{"compound": "Ti2TaMo2", "space_group": "R-3m", "system": "(20-25) face, slab: large", "method": "r²SCAN", "r2SCAN-calculated nitrogen adsorption energy ΔE_N [eV]": -4.11, "r2SCAN-calculated oxygen adsorption energy ΔE_O [eV]": -3.36, "nitrogen adsorption energy minus oxygen adsorption energy with the r2SCAN meta-GGA functional [eV]": -0.755}
{"compound": "Ca2Rh3Zn", "space_group": "R-3m", "system": "(0001) face", "method": "r²SCAN", "r2SCAN-calculated nitrogen adsorption energy ΔE_N [eV]": -1.51}
{"compound": "Fe6Ga2B", "space_group": "Fm-3m", "system": "(111) face, slab: large", "method": "r²SCAN", "r2SCAN-calculated nitrogen adsorption energy ΔE_N [eV]": -0.35, "r2SCAN-calculated oxygen adsorption energy ΔE_O [eV]": -0.96, "nitrogen adsorption energy minus oxygen adsorption energy with the r2SCAN meta-GGA functional [eV]": 0.611}
{"compound": "Th5GeSe4", "space_group": "Immm", "system": "(010) face", "method": "r²SCAN", "r2SCAN-calculated nitrogen adsorption energy ΔE_N [eV]": -1.35}
{"compound": "Mn12Ge5", "space_group": "I4/m", "system": "(110) surface, slab: large", "method": "r²SCAN", "r2SCAN-calculated nitrogen adsorption energy ΔE_N [eV]": -1.08, "r2SCAN-calculated oxygen adsorption energy ΔE_O [eV]": -1.84, "nitrogen adsorption energy minus oxygen adsorption energy with the r2SCAN meta-GGA functional [eV]": 0.763}
{"compound": "Nb3Te2", "space_group": "I4/mmm", "system": "(001) surface, slab: large", "method": "r²SCAN", "r2SCAN-calculated nitrogen adsorption energy ΔE_N [eV]": 2.66}
{"compound": "MnFe", "space_group": "Pmma", "system": "(001) surface, slab: large", "method": "r²SCAN", "r2SCAN-calculated nitrogen adsorption energy ΔE_N [eV]": -1.14, "r2SCAN-calculated oxygen adsorption energy ΔE_O [eV]": -0.84, "nitrogen adsorption energy minus oxygen adsorption energy with the r2SCAN meta-GGA functional [eV]": -0.298}
{"compound": "Ti4GaC2", "space_group": "Cmcm", "method": "r²SCAN", "remark": "−2.95 eV on another face", "r2SCAN-calculated nitrogen adsorption energy ΔE_N [eV]": -2.60}